[rev-vdW-DF2] Al(CH3)2Cl on the Al/Ir-terminated (110) surface of IrAl at an initial CH2CHCH2 coverage of 2.9 nm⁻², surface cell area 1.02 nm²: nearest surface Ir distance from adsorbate Al = 2.44 Å, shortest bond from adsorbate Al to surface Al = 3.01 Å, nearest surface Ir distance from adsorbate C = 2.21 Å, longest Al-C bond length in the adsorbate = 2.44 Å, intramolecular Al–H bond length of the adsorbed species = 1.98 Å, intramolecular Al–Cl bond length of the adsorbed species = 2.23 Å